Computed values

Calculations on Mo at the (10-13)[1-210] symmetric tilt grain boundary in hcp Ru (substituting for Ru, 1.5 solute atoms per nm²) with r²SCAN + Landauer transport (remark: this method missed its lab check on pure metals' clean boundaries; may not be converged) yield an added area-specific resistance vs. the undoped boundary of 0.031 fΩ m², a resistance-area product of 0.349 fΩ m², a mean electron reflectivity of 38.1 % and a conductance per area from the Landauer formula of 1.092 ×10¹⁵ S/m².
With HSE06-D3(BJ)//r²SCAN+rVV10, we obtain for the etch step *AlCl + *OH + HCl(g) → *AlCl-Cl + H2O(g) (HCl turning OH into H2O) on chlorinated α-Al2O3(0001), with 5.1 terminal Cl and 5.1 bridging OH per nm² (1.37 nm² surface cell) (remark: not checked against measurements; includes a rearrangement after desorption; the product is barely a minimum) an E_des(product) of -0.21 eV.
With r²SCAN with HSE06 band edges, we obtain for Cd on Si's site in alpha-quartz SiO2 (space group P3221) (in the growth that favours it most, with chemical potentials relative to the elements of -1.67 eV for Cd and -6.86 eV for Si) (remark: not converged with the cell's size; an unsure finite-size correction; not checked against measurements) a defect formation energy of the -2 charge state for EF at the valence band edge of 11.78 eV.
Calculations on regular Ga-O bond near the a-Al₂O₃/a-In₃GaZn₂O₈ interface (0.4 Å into the amorphous Al2O3 from interface 1, total charge 0, reaction: Ga-O + H2 → Ga-H + H-O) with r²SCAN+rVV10 (remark: one path at one site in one model; not checked against measurements) yield an Ea,fwd of 1.43 eV, a barrier height for the reverse reaction of 0.17 eV and a total-energy change from initial to final state of 1.26 eV.
Calculations on the (100) facet of Ag with r²SCAN+rVV10 yield a work function of 4.3 eV.
With ωB97M-V//ωB97X-D3(BJ), we obtain for the gas-phase dissociative electron attachment e⁻ + SiEtCl → SiCl + C2H5⁻ (remark: not checked against measurements) a 0 K thermochemical threshold energy of 3.26 eV.
Calculations on a Ga atom (neighbours O at 1.93, 1.95, 1.98 and 2.02 Å; H at 1.56 Å; nearest metal Ga at 3.01 Å; 1.56 Å from the defect) at interstitial H (charge -1; as H on metal; nearest metals Ga at 1.6 Å, Zn at 2.5 Å, Ga at 2.7 Å, In at 2.9 Å and In at 3.3 Å) in amorphous 1:4:1 indium-gallium-zinc oxide with DFT-r2SCAN (remark: such values missed their lab check; a learned potential made the glass; usually not the lowest form at this charge) yield a ⁷¹Ga quadrupolar coupling constant C_Q of -22.6 MHz and an EFG tensor asymmetry of 0.55.
Calculations on an Au–B defect pair (Au(Si)–B(Si)) in Si (charge +1, C3v symmetry, local vibrational mode: the only one, 2-fold degenerate) with DFT-r2SCAN yield a change in harmonic wavenumber when the defect's boron-11 atom is replaced by boron-10 of 22.0 1/cm.
Calculations on the gas-phase dissociative ionization e⁻ + IrMeF3 → IrMeF2⁺ + F + 2 e⁻ with ωB97M-V//ωB97X-D3(BJ) (remark: not checked against measurements; a ground state's spin is unsure) yield a 0 K thermochemical threshold energy of 12.58 eV.
Calculations on t-phase Hf₀.₅Zr₀.₅O₂ (space group P42/nmc) with 12.5 cation% La and 12.5 cation% Nb (fully relaxed, single Hf₁₂Zr₁₂La₄Nb₄O₆₄ SQS) with HSE06 on r²SCAN+rVV10 geometries (remark: not checked against measurements) yield a theoretical electronic band gap (counting any defect levels) of 4.8 eV.
With DFT-r2SCAN, we obtain for a Ga atom (bonded to 4 O at 1.84 to 1.91 Å) in amorphous 1:2:1 indium-gallium-zinc oxide (defect-free quenched configuration #2) (remark: such values missed their lab check; a learned potential made the glass) a ⁷¹Ga quadrupolar coupling constant C_Q of -13.4 MHz and an EFG tensor asymmetry of 0.63.
With ωB97M-V//ωB97X-D3(BJ), we obtain for the electron-induced loss of a singly charged chlorine cation from gas-phase HfCl₄(C₂H₄) leaving neutral HfCl₃(C₂H₄) and 2 free electrons (remark: not checked against measurements) a 0 K thermochemical threshold energy of 17.16 eV.
Calculations on the O knock-on in HfO₂ (192-atom monoclinic baddeleyite cell at 0 K, a < b < c setting, β = 99°, one event with 20.6 eV transferred to an atom bound to 4 Hf, knocked approximately 3° away from [-100] and 43° away from a bonded neighbour, with the O atom 2.2 Å ahead lying 1.2 Å off the initial line of flight) with r²SCAN molecular dynamics (remark: may be off, as a trajectory didn't conserve energy well) yield a distance of the primary knock-on atom (PKA) from its initial position at 313.05 fs of 3.63 Å and a distance of the primary knock-on atom (PKA) from its initial position at 470.55 fs of 3.62 Å.
Calculations on monoclinic (P21/c) ZrO2 with La on 12.5% of the cation sites and compensating vacancies on 3.12% of the O sites, with the dopants clustered on neighbouring sites (Zr₂₈La₄O₆₂ supercell, zero stress) with HSE06 on r²SCAN+rVV10 geometries (remark: not checked against measurements; the polar phase is strongly distorted; a more distorted form of the stress-free monoclinic phase is lower) yield a relative energy with respect to the ferroelectric Pca2_1 phase of -26.8 meV per formula unit.
Calculations on C on O's site in monoclinic ZrO2 (space group P21/c) (charge +1, spin 1/2, on the O site with 3 Zr at a mean 2.09 Å, about C1 symmetry, nucleus: Zr with 6 O at 2.05 to 2.30 Å and 1 C at 2.50 Å, 2.5 Å from the atom with the most spin) with PBEsol on HSE06 geometries (remark: this charge is never the stable one; the isotropic part lacks core polarization) yield a ⁹¹Zr dipolar hyperfine term T (A∥ = a_iso + 2T) of -9.49 MHz.
Calculations on a Ga atom (bonded to 5 O; 3.24 Å from the defect) at an O vacancy (charge 0; the missing O was bonded to 3 In and 1 Ga; nearest metals In at 1.5 Å, Ga at 1.8 Å, In at 2.6 Å, In at 2.7 Å and Ga at 3.2 Å) in InGaZnO₄ in a low-density amorphous state at 5.53 g/cm³ with LAK on r²SCAN geometries (remark: such values missed their lab check; a learned potential made the glass; includes a lasting rearrangement of the glass) yield a ⁷¹Ga quadrupolar coupling constant C_Q of 13.3 MHz.
With DFT (LDA), we obtain for substoichiometric polar Pca2_1 Hf₀.₅Zr₀.₅O₂ with uncompensated oxygen vacancies occupying 1.56% of the O sublattice ((001) film, -2% biaxial strain, one Hf₁₆Zr₁₆O₆₃ SQS) (remark: not checked against measurements) a lattice parameter a of 5.093 Å, a unit-cell dimension along the b axis of 4.897 Å and a unit-cell edge c of 5.079 Å.
With r²SCAN-D4//ωB97X-D3(BJ), we obtain for the gas-phase dissociation Co(O)H → CoO + H (remark: not checked against measurements) a 0 K bond dissociation energy of 2.54 eV.
With ωB97M-V//ωB97X-D3(BJ), we obtain for the dissociation of TeF⁻ into Te and F⁻ in the gas phase (remark: not checked against measurements) a dissociation energy at 0 K of 2.28 eV.
With a mean-field microkinetic model on RPBE//rev-vdW-DF2 (worse than guessing on published processes), we obtain for thermal ALD of IrSi on Si-terminated IrSi(011) (axes b < a < c) from IrCp(CO)2, then Si2Cl6, then H2 (doses: 10 Pa for 2 s then 100 Pa for 10 s then 100 Pa for 10 s, with 5 s purges) (remark: this model missed its lab check; growth from the precursor alone may be false; the precursor already loosens a ligand as it lands; the model has no sink for the precursor's carbon, so any that stays limits growth; no growth of IrSi; that may be false, as this functional puts deposition too far uphill) a net per-cycle Ir growth at 200 °C of 0.00 atoms/nm², a net per-cycle Si growth at 200 °C of 0.00 atoms/nm², a net per-cycle Ir growth at 300 °C of 0.00 atoms/nm² and a net per-cycle Si growth at 300 °C of 0.00 atoms/nm².
With ωB97M-V/SMD//B3LYP-D4 with 12 explicit outer waters and a learned potential's vibrations, we obtain for the aqueous conversion of [TiO(C2H4NO2)(OH)3(H2O)]²⁻ (octahedral, singlet, ligand bound by 1 amine N) to [TiO(C2H4NO2)(OH)3]²⁻ (trigonal bipyramidal, singlet, ligand bound by 1 amine N) (balanced by liquid water; ligand, in any protonation state: glycinate) (remark: not checked against measurements; unsure by about 10 kJ/mol) a ΔG⦵ at 25 °C of 22.0 kJ mol⁻¹.
With ωB97M-V//ωB97X-D3(BJ), we obtain for gaseous Ti(MeCp)F2 (name: difluoro(methylcyclopentadienyl)titanium) (remark: not checked against measurements; a ground state's spin is unsure) an EA_adiab of 0.58 eV.
With ωB97M-V//ωB97X-D3(BJ), we obtain for the gas-phase dissociative ionization e⁻ + ZrMe2 → ZrMe⁺ + CH3 + 2 e⁻ (remark: not checked against measurements; a ground state's spin is unsure) a 0 K thermochemical threshold energy of 9.12 eV.
With DD-r²SCAN, we obtain for C on N's site next to O on N's site in β-Si3N4 (space group P63/m) (in its lowest form at each charge) (remark: the pair may not be bound; its two charges lie on unlike sites or axes; not checked against measurements) a (2+/1+) double donor level above the valence band of 0.93 eV, a pressure coefficient of the energy separation from the VBM up to the (+2/+1) level of 13 meV/GPa and a linear pressure coefficient of E_CBM − ε(+2/+1) of 1 meV/GPa.
With scalar-relativistic CCSD(T), we obtain for an isolated pair of neutral Kr and Os atoms (lowest electronic state found, relative to the separate atoms) (remark: not checked against measurements) an interatomic potential at 0.5 Å of 3217.8 eV, an interatomic potential at 0.6 Å of 1687.3 eV, an interatomic potential at 0.7 Å of 958.2 eV, an interatomic potential at 0.8 Å of 577.9 eV, an interatomic potential at 0.9 Å of 359.6 eV and an interatomic potential at 1 Å of 227.5 eV.
With PBEsol + Boltzmann transport with a constant mean free path, we obtain for SnNiSc (space group P-62m, hexagonal) (relaxed using the r2SCAN functional) (remark: the same calculation in r2SCAN missed its lab check; so anisotropic that a polycrystal's value can lie far from the mean) an initial slope dρ_H/dB of the ordinary Hall resistivity for B ∥ a at 295 K (negative if electron-like) of 1.72 ×10⁻¹⁰ m³/C, a low-field ordinary RH (295 K, H ∥ c) of 43.7 ×10⁻¹⁰ m³/C and an ordinary Hall coefficient R0 in the weak-field limit at 295 K, averaged over directions (negative for electron-like carriers) of 15.7 ×10⁻¹⁰ m³/C.
With ωB97M-V/SMD//B3LYP-D4, we obtain for the aqueous etching reaction in which HF acts with ethanoic acid to split the Si–N bond of SiF₃-NHSiH₃ (a model cluster for Si3N4) (associative mechanism, 3 additional explicit waters, preformed etchant complex at 1 mol/L) (remark: this method missed its lab check; ωB97M-V's Si-N barriers are far below those from measured etch rates) an in vacuo electronic energy contribution to the free energy of activation at 25 °C of 24.9 kJ mol⁻¹, a continuum solvation component of the Gibbs free energy barrier at 25 °C of 33.1 kJ mol⁻¹, a zero-point energy contribution to the Gibbs free energy of activation at 25 °C of -9.8 kJ mol⁻¹, a thermal enthalpy contribution to the Gibbs free energy of activation at 25 °C of 2.2 kJ mol⁻¹ and a ΔG‡ − ΔH‡ at 25 °C (entropic term, −TΔS‡) of -7.6 kJ mol⁻¹.
With ωB97M-V/SMD//B3LYP-D4, we obtain for Si–O bond cleavage in Si(OH)₃-OSi(OH)₃ (a cluster model of SiO₂) by H₃PO₄ in aqueous solution (3 additional explicit water molecules, 1 M etchant, associative pathway, not the lowest path found) (remark: this method missed its lab check) a Gibbs free energy barrier at 25 °C (largest rise from the reactants or any preceding minimum) of 77.4 kJ mol⁻¹.
Calculations on Cl at the coincidence interface of Ru(0001) with Al-terminated α-Al2O3(0001) (one solute atom per 0.76 nm², matched at 3:1 surface cells, rotated by 30°, Al2O3 strained by -1.6% and -1.6%) with DFT-PBEsol (remark: the same calculation in r2SCAN missed its lab check; an idealized interface, with no sites tried inside the Al2O3; the cell's two interfaces act on each other across the thin layer; a lower structure may exist) yield a solute-induced change in the work of separation per solute atom in the Rice-Wang model, solute on the Al₂O₃ side after fracture (negative = embrittling) of -2.33 eV.
Calculations on the aqueous cleavage of the Si-N bond of Si(NH2)2F-NHSiH3 (a cluster model of silicon nitride) by HF2⁻ (1 further explicit water, etchant at 1 mol/L, associative path) with DLPNO-CCSD(T)/CBS//B3LYP-D4 plus ωB97M-V/SMD solvation (remark: this method missed its lab check; the change with temperature is unreliable; probably overstates the barrier, as another protonated group would leave first; with so few waters the separated reactants lie too high, so the etchant seems too reactive; ωB97M-V's Si-N barriers are far below those from measured etch rates) yield a common logarithm of the transition-state theory (TST) rate per bond per second in 1 molar etchant at 80 °C of 4.7.
With transition-state theory on rev-vdW-DF2//r²SCAN+rVV10 (no better than guessing on published processes), we obtain for the initial uptake of bis(ethylcyclopentadienyl)ruthenium after the inhibitor trichloro(propyl)silane (100 Pa; a layer with a one-molecule gap in each cell wherever it stays) on bare Cu(111) versus methylated amorphous SiO2 (a model of SiOCH), with 2.8 Si-CH3 and 1.4 OH per nm² (precursor at 10 Pa) (remark: this method missed its lab check on sticking probabilities; first steps on ideal surfaces, not a film's selectivity; one patch of a glass that a learned potential made; the limits are for a further step that takes 1 s or no time; the slab may have a lower form; this approach missed its lab check on selectivity; uptake on Cu(111) may be too high; uptake on SiOCH may be too high) a log10 uptake-rate ratio, Cu(111) over SiOCH, at 150 °C (lower bound) of 12.1, a log10 uptake-rate ratio, Cu(111) over SiOCH, at 250 °C (lower bound) of 11.2, a log10 uptake-rate ratio, Cu(111) over SiOCH, at 350 °C (lower bound) of 8.9, an upper limit of the log10 uptake-rate ratio Cu(111)/SiOCH at 150 °C of 17.2, an upper limit of the log10 uptake-rate ratio Cu(111)/SiOCH at 250 °C of 13.0 and an upper limit of the log10 uptake-rate ratio Cu(111)/SiOCH at 350 °C of 10.4.
With scalar-relativistic r²SCAN, we obtain for a single gas-phase pair of neutral W atoms (most stable electronic state found, E = 0 for the dissociated atoms) (remark: not checked against measurements) an interatomic potential at 1 Å of 263.2 eV.